amorphous SiO2 with 4.1 OH per nm², carrying the product of O-H* + Ru(dmpd)2 → O-Ru(dmpd)* + Hdmpd, reaction Ru(dmpd)* + H2 → RuH* + Hdmpd, 1.45 nm² cell, gas at 10 Pa by transition-state theory on optB88-vdW//r2SCAN+rVV10 (remark: not checked against measurements; a spin crossing wasn't calculated; one patch of a glass that a learned potential made; the precursor's own reaction is doubtful; the slab has a lower form) => Arrhenius activation energy for reaction from the adsorbed state (250 °C) 0.40 eV, log10 of the rate constant from the adsorbed state in s⁻¹ at 250 °C 9.4, log10(k_−1/s⁻¹) for the reverse step at 250 °C 12.4, log10 of the forward turnover frequency in s⁻¹ at 250 °C, neglecting the reverse reaction 2.9